First-principles data

ScHO [F-43m] by r2SCAN -> calculated E_g^dir 3.92 eV
C10H17NO5S [C2] by r2SCAN+rVV10 -> calculated E_g^dir 4.45 eV
Rb3Bi2NpS6 [C2/m] by HSE06 -> calculated E_g^dir 2.13 eV
C16H8N4O4 [P-1] by r2SCAN+rVV10 -> calculated E_g^dir 2.53 eV
Ca4Nb2O9 [P21/c] by HSE06 -> calculated E_g^dir 4.99 eV, calculated electronic band gap E_g with SOC included 4.94 eV
TlGdP2S6 [P2_1] by HSE06 -> calculated E_g^dir 2.97 eV, calculated electronic band gap E_g with SOC included 2.42 eV
copper zinc oxide Cu2ZnO4 [P3m1] by HSE06 -> calculated E_g^dir 0.42 eV
LaPuNI2Br [C2/m] by HSE06 -> calculated E_g^dir 2.03 eV